Simulation summary

## Zr3NiPt2Zn2Al (Amm2)
DFT (r2SCAN) results
remark: metallic, and in good metals electrons carry most of the heat
bulk over shear modulus: 2.76
longitudinal sound speed: 4.90 km/s
transverse sound speed: 2.42 km/s
mean sound speed: 2.72 km/s
Debye temperature: 316 K
minimum lattice thermal conductivity: 0.82 W/(m K)

## Ba4ZnGa (P4/mmm)
r2SCAN+rVV10 results
remark: metallic, and in good metals electrons carry most of the heat
bulk over shear modulus: 1.59
longitudinal sound speed: 2.59 km/s
transverse sound speed: 1.51 km/s
mean sound speed: 1.68 km/s
Debye temperature: 143 K
minimum lattice thermal conductivity: 0.26 W/(m K)

## ZrAu4Al3 (#166)
DFT (r2SCAN) results
remark: metallic, and in good metals electrons carry most of the heat
bulk over shear modulus: 5.56
longitudinal sound speed: 3.83 km/s
transverse sound speed: 1.46 km/s
mean sound speed: 1.66 km/s
Debye temperature: 191 K
minimum lattice thermal conductivity: 0.56 W/(m K)

## Ba4AuAsO (#63)
r2SCAN+rVV10 results
remark: metallic, and in good metals electrons carry most of the heat
bulk over shear modulus: 2.31
longitudinal sound speed: 3.21 km/s
transverse sound speed: 1.68 km/s
mean sound speed: 1.88 km/s
Debye temperature: 175 K
minimum lattice thermal conductivity: 0.36 W/(m K)

## Sr4SnRuO8 (P4/mmm)
DFT (r2SCAN) results
remark: metallic, and in good metals electrons carry most of the heat
bulk over shear modulus: 1.85
longitudinal sound speed: 6.29 km/s
transverse sound speed: 3.53 km/s
mean sound speed: 3.92 km/s
Debye temperature: 482 K
minimum lattice thermal conductivity: 1.3 W/(m K)

## Ca2Au3Al4Ge2 (#65)
DFT (r2SCAN) results
remark: metallic, and in good metals electrons carry most of the heat
bulk over shear modulus: 2.29
longitudinal sound speed: 4.43 km/s
transverse sound speed: 2.32 km/s
mean sound speed: 2.60 km/s
Debye temperature: 284 K
minimum lattice thermal conductivity: 0.68 W/(m K)

## Fe2Pt3Al (Cmmm)
DFT (r2SCAN) results
remark: metallic, and in good metals electrons carry most of the heat
bulk over shear modulus: 2.30
longitudinal sound speed: 4.85 km/s
transverse sound speed: 2.54 km/s
mean sound speed: 2.84 km/s
Debye temperature: 351 K
minimum lattice thermal conductivity: 0.95 W/(m K)

## elpasolite Rb2NaAlF6 (Fm-3m)
DFT (r2SCAN) results
bulk over shear modulus: 1.68
longitudinal sound speed: 4.80 km/s
transverse sound speed: 2.76 km/s
mean sound speed: 3.07 km/s
Debye temperature: 378 K
minimum lattice thermal conductivity: 0.98 W/(m K)

## RbZn(HSeO3)2Cl (#13)
DFT (r2SCAN) results
bulk over shear modulus: 2.11
longitudinal sound speed: 3.53 km/s
transverse sound speed: 1.90 km/s
mean sound speed: 2.12 km/s
Debye temperature: 251 K
minimum lattice thermal conductivity: 0.64 W/(m K)

## C18H20N4O8 (#2)
r2SCAN+rVV10 results
bulk over shear modulus: 2.23
longitudinal sound speed: 3.79 km/s
transverse sound speed: 2.01 km/s
mean sound speed: 2.25 km/s
Debye temperature: 323 K
minimum lattice thermal conductivity: 1.0 W/(m K)

## Y2Cu4InGa3 (#115)
DFT (r2SCAN) results
remark: metallic, and in good metals electrons carry most of the heat
bulk over shear modulus: 2.49
longitudinal sound speed: 4.64 km/s
transverse sound speed: 2.37 km/s
mean sound speed: 2.66 km/s
Debye temperature: 305 K
minimum lattice thermal conductivity: 0.77 W/(m K)

## VTe3 (Cmcm)
r2SCAN+rVV10 results
remark: metallic, and in good metals electrons carry most of the heat
bulk over shear modulus: 1.48
longitudinal sound speed: 3.26 km/s
transverse sound speed: 1.94 km/s
mean sound speed: 2.15 km/s
Debye temperature: 218 K
minimum lattice thermal conductivity: 0.46 W/(m K)